Calculated properties

| crystal | theory | remark | defect formation energy [eV] |
|---|---|---|---|
| three-coordinate fluorine with a neighboring titanium atom in polar-phase HfO₂ at a relative chemical potential Δμ(O) of −4.5 eV | HSE | Fermi level 2 eV below the conduction edge | -1.45 |